DFT results

Ba2GeP2 [P21/c], Ba vacancy, site 4e at 0.48 0.66 0.1, in the growth that favours it most
functional: r2SCAN+rVV10 with HSE06 band edges
charge-state +2 formation energy (EF at the VB maximum): 1.30 eV
charge-state -2 formation energy (EF at the VB maximum): 2.57 eV

(110)-oriented PdFe3N surface [No. 221], half a layer of Fe termination above FePdN
functional: r²SCAN
average surface energy: 2.07 J/m2
isotropic part of the mean tensile surface stress: 1.1 N/m

Bi2Se3 (bismuth triselenide) [No. 12], H interstitial, in the growth regime where the defect forms most readily
functional: r2SCAN+rVV10 with HSE06 band edges
defect formation energy with EF halfway between the VBM and CBM: 0.82 eV

monoclinic zirconium oxide, C substituting for O paired with La substituting for Zr
functional: r²SCAN
relative energy of the most stable configuration found at 4.63 Å separation (q = -3, closest pair set to zero): -0.44 eV
relative energy of the most stable configuration found at 4.94 Å separation (q = -3, closest pair set to zero): -0.57 eV

BiMg3N [No. 221], N vacancy
functional: r2SCAN with HSE06 band edges
remark: further charges may be stable
(+2/+1) double donor level above the valence band: 0.12 eV
(+2/+1) double donor level below the conduction band: 1.14 eV
(+1/0) donor level above the valence band: 1.26 eV
(+1/0) donor level below the conduction band: 0.00 eV

In0.9Sc0.1TaO4 [P2/c], random alloy
functional: HSE
conduction band edge near k = (0.12, 0, −0.36) relative to the VBM: 5.55 eV
band gap to the lowest conduction band at (0, 0.5, 0) on the Brillouin zone boundary: 5.61 eV
conduction band edge near k = (0.27, 0.5, −0.36) relative to the VBM: 5.62 eV
energy gap to the conduction band edge at the Γ point: 5.71 eV
conduction band edge near k = (0.36, 0, 0.39) relative to the VBM: 5.74 eV
conduction band edge near k = (0.05, 0.5, −0.34) relative to the VBM: 5.78 eV

Mn4GaAl [P-1], neutral Al vacancy, Al-rich
functional: r²SCAN
formation energy before geometry optimization: 1.97 eV
net magnetic moment change Δμ: 0.9 Bohr magnetons

TaS2BrCl [No. 2]
functional: r2SCAN+rVV10
theoretical Eg (monolayer): 1.87 eV
theoretical monolayer direct band gap: 1.89 eV
theoretical Eg (monolayer, with SOC): 1.84 eV

PdSO4 (palladous sulfate) [No. 15], native Pd interstitial
functional: r2SCAN with HSE06 band edges
zero-phonon transition energy for hole capture by the q = 0 defect: 1.84 eV
lattice relaxation energy for hole capture by the 0 charge state: 0.89 eV
avg. phonon energy (h⁺ capture at q = 0): 45 meV
classical hole capture barrier (q = 0): 0.25 eV
emission peak energy for radiative hole capture in charge state 0: 0.95 eV
PL band width W(300 K) for hole capture by the 0 state: 0.56 eV

RhSbAs [No. 14], Rh vacancy
functional: HSE
remark: further charges may be stable
(0/−1) acceptor level above the valence band: 0.36 eV
(0/−1) acceptor level below the conduction band: 0.23 eV

(001)-oriented RuMg2Er2 surface [No. 139], Mg termination above Er
functional: r²SCAN
direction-averaged surface stress (tensile positive): 1.0 N/m

Zn2GeSiN4 [No. 82], P substituting for Si
functional: DD-RSH-CAM
(+1/0) donor level above the valence band: 4.55 eV
(+1/0) donor level below the conduction band: 0.04 eV

Ba2EuReO6 [Fm-3m], (100) surface, ending in half a plane of Ba over O
functional: r²SCAN
m_loc of the uppermost Eu sites: 6.30 Bohr magnetons
m_loc of the uppermost Re sites: 0.45 Bohr magnetons

SexFe1−xO2 (x = 0.75) [No. 135], random solid solution
functional: r2SCAN+rVV10
remark: The cell didn't keep the structure that is given, since its atoms moved up to 1.6 Å from their sites, the atoms of one kind of site moved 0.96 Å together and it was strained by 8%, so its values are those of a distorted form
mean Se–O bond distance in the given structure: 1.84 Å
mean Fe–O bond distance in the given structure: 1.85 Å

Pd3S [Cmcm], dilute Cu solute
functional: r²SCAN
remark: it replaces Pd; with a chemical potential of -0.06 eV for the replaced atom
solution enthalpy referenced to the pure solute element: 0.13 eV

PbSe2 (lead diselenide) [No. 205], (100) slab, Se termination above Pb, from the bulk band edges
functional: HSE
ionization potential: 4.28 eV

Sc2Ni2O7 [No. 227], Mg substituting for Sc, chemical potentials set by the host's decomposition products
functional: r2SCAN with HSE06 band edges
charge-state +3 formation energy (EF at the VB maximum): 1.40 eV
charge-state +2 formation energy (EF at the VB maximum): 1.62 eV
charge-state +1 formation energy (EF at the VB maximum): 1.39 eV
charge-state 0 formation energy (EF at the VB maximum): 1.30 eV
charge-state -1 formation energy (EF at the VB maximum): 2.07 eV

chalcopyrite copper aluminum selenide, native Se interstitial
functional: r2SCAN with HSE06 band edges
zero-phonon transition energy for hole capture by the q = -2 defect: 1.93 eV
lattice relaxation energy for hole capture by the -2 charge state: 0.42 eV
emission peak energy for radiative hole capture in charge state -2: 1.51 eV
PL band width W(300 K) for hole capture by the -2 state: 0.36 eV

η2-AlCu, dilute-limit Pd incorporation
functional: r²SCAN
remark: it replaces Cu; with a chemical potential of -0.32 eV for the replaced atom
solution enthalpy referenced to the pure solute element: -1.58 eV

(001)-oriented Be2Ge2AsP3 surface [No. 5], half a layer of As termination above Be, from the bulk band edges
functional: r²SCAN
ionization potential: 4.83 eV

KErO2 [R-3m], K on Er's site, in the growth that favours it most
functional: r2SCAN with HSE06 band edges
remark: further charges may be stable
charge-state -1 formation energy (EF at the VB maximum): 3.54 eV
charge-state -2 formation energy (EF at the VB maximum): 5.32 eV

Co2MnGe [Fm-3m], (110) surface, ending in Co2MnGe over Co2MnGe
functional: r²SCAN
outward relaxation of surface Co atoms relative to the slab center: 0.01 Å
outward relaxation of surface Mn atoms relative to the slab center: 0.03 Å
outward relaxation of surface Ge atoms relative to the slab center: -0.01 Å

Sc2O3 [Ia-3], Br migration by the interstitial mechanism, bixbyite, charge -1
functional: HSE
remark: In r2SCAN a form with the displaced host atom further from the guest, or the host further rearranged, lies up to 1.2 eV below the lowest compact form
migration barrier in all three dimensions: 1.70 eV

(10-10)-oriented ZnNiLa surface [No. 189], Zn termination above ZnNiLa
functional: r²SCAN
vacuum work function: 3.62 eV